Computed values

## LaNiCuSn2 (space group P4/nmm)
r²SCAN, harmonic results
lowest optical phonon at Γ (negative if imaginary) by r2SCAN: 31 cm⁻¹
highest phonon at Γ without the LO shift by r2SCAN: 226 cm⁻¹
lowest phonon among the waves that double the cell (negative if imaginary) by r2SCAN: 15 cm⁻¹
most imaginary phonon (negative, or 0 if there is none) by r2SCAN: 0 cm⁻¹
top of the phonon spectrum by r2SCAN: 231 cm⁻¹
mean phonon frequency by r2SCAN: 130 cm⁻¹

## Rh3CuAl2 (space group P4/mmm), element: Al
r²SCAN, harmonic results
lowest optical phonon at Γ (negative if imaginary) by r2SCAN: 116 cm⁻¹
highest phonon at Γ without the LO shift by r2SCAN: 374 cm⁻¹
lowest phonon among the waves that double the cell (negative if imaginary) by r2SCAN: 64 cm⁻¹
most imaginary phonon (negative, or 0 if there is none) by r2SCAN: 0 cm⁻¹
top of the phonon spectrum by r2SCAN: 391 cm⁻¹
mean phonon frequency by r2SCAN: 216 cm⁻¹

## Zr6PtBi2 (space group P-62m)
r²SCAN, harmonic results
lowest optical phonon at Γ (negative if imaginary) by r2SCAN: 81 cm⁻¹
highest phonon at Γ without the LO shift by r2SCAN: 214 cm⁻¹
lowest phonon among the waves that double the cell (negative if imaginary) by r2SCAN: 52 cm⁻¹
most imaginary phonon (negative, or 0 if there is none) by r2SCAN: 0 cm⁻¹
top of the phonon spectrum by r2SCAN: 218 cm⁻¹
mean phonon frequency by r2SCAN: 135 cm⁻¹

## Y5AsS4 (space group I4/m), element: Y
r²SCAN, harmonic results
lowest optical phonon at Γ (negative if imaginary) by r2SCAN: 100 cm⁻¹
highest phonon at Γ without the LO shift by r2SCAN: 282 cm⁻¹
lowest phonon among the waves that double the cell (negative if imaginary) by r2SCAN: 63 cm⁻¹
most imaginary phonon (negative, or 0 if there is none) by r2SCAN: 0 cm⁻¹
top of the phonon spectrum by r2SCAN: 284 cm⁻¹
mean phonon frequency by r2SCAN: 185 cm⁻¹

## tribarium silicate (Ba3SiO5) (space group I4/mcm)
r²SCAN, harmonic results
lowest optical phonon at Γ (negative if imaginary) by r2SCAN: 43 cm⁻¹
highest phonon at Γ without the LO shift by r2SCAN: 898 cm⁻¹
lowest phonon among the waves that double the cell (negative if imaginary) by r2SCAN: 39 cm⁻¹
most imaginary phonon (negative, or 0 if there is none) by r2SCAN: 0 cm⁻¹
top of the phonon spectrum by r2SCAN: 955 cm⁻¹
mean phonon frequency by r2SCAN: 307 cm⁻¹

## magnesium tantalate (MgTa2O6) (space group P42/mnm)
r²SCAN, harmonic results
lowest optical phonon at Γ (negative if imaginary) by r2SCAN: 25 cm⁻¹
highest phonon at Γ without the LO shift by r2SCAN: 891 cm⁻¹
lowest phonon among the waves that double the cell (negative if imaginary) by r2SCAN: 21 cm⁻¹
most imaginary phonon (negative, or 0 if there is none) by r2SCAN: 0 cm⁻¹
top of the phonon spectrum by r2SCAN: 891 cm⁻¹
mean phonon frequency by r2SCAN: 380 cm⁻¹

## KCd4As3 (space group R-3m)
r²SCAN+rVV10, harmonic results
lowest optical phonon at Γ (negative if imaginary) by r2SCAN: 35 cm⁻¹
highest phonon at Γ without the LO shift by r2SCAN: 196 cm⁻¹
lowest phonon among the waves that double the cell (negative if imaginary) by r2SCAN: 8 cm⁻¹
top of the phonon spectrum by r2SCAN: 208 cm⁻¹

## CeGeO4 (space group I41/amd)
r²SCAN, harmonic results
lowest optical phonon at Γ (negative if imaginary) by r2SCAN: 95 cm⁻¹
highest phonon at Γ without the LO shift by r2SCAN: 827 cm⁻¹
lowest phonon among the waves that double the cell (negative if imaginary) by r2SCAN: 57 cm⁻¹
most imaginary phonon (negative, or 0 if there is none) by r2SCAN: 0 cm⁻¹
top of the phonon spectrum by r2SCAN: 843 cm⁻¹
mean phonon frequency by r2SCAN: 351 cm⁻¹